Simulation summary

| crystal | case | method | remark | mass-weighted displacement ΔQ between the charge states (+2/0) [amu^½ Å] |
|---|---|---|---|---|
| missing O atom near the interface of a HfSiO4 film on Si(001) | 2.9 Å inside the a-HfSiO4 layer, measured from interface 2 at the lower Si (001) face, site with 3 Hf neighbours | HSE06 hybrid DFT | one site in one model; includes a wider rearrangement of the stack; not converged with the cell's size; a lower structure may be missing; this method missed its lab check; includes rebonding | 20.1 |